Compound; Space group; expt.; Functional; Remark; Result
Ti3ZrC4; Pm-3m; -; HSE06; -; computed electronic band gap 0.00 eV
In3Au2; P-3m1; -; PBEsol; -; out-of-plane (c-axis) ρλ product 11.62 10⁻¹⁶ Ω m²
Cr4TaTi; F-43m; -; PBEsol; -; V/N 13.2 Å³ per atom
BIBO (BiB3O6); -; -; PBE0; -; computed min. direct gap 6.580 eV
Hg3CdSe2Te2; Pmm2; -; r2SCAN; -; V/N 32.4 Å³ per atom
TiN; Pm-3m; TiN (rock salt (B1), Fm-3m): bulk modulus = 288 GPa; r2SCAN; -; compression modulus 221 GPa
Sn2Pb2MgTe5; Imm2; -; PBEsol; doubtful; "average electronic part of the relative permittivity 31.47; isotropically averaged refractive index n(λ → ∞) 5.610"
Ca2La2AlGa3Si4; Cm; -; r2SCAN; -; "near-Fermi-level density of states (DOS, window half-width ≈ 0.4 eV) 0.388 states/eV per atom; frequency of the highest optical mode at Γ in the computed cell 464.4 cm-1; energy of mixing ΔE_mix (reference states: CaLaAl2Si2 and CaLaGa2Si2, both in space group P-3m1) 1.032 meV atom⁻¹"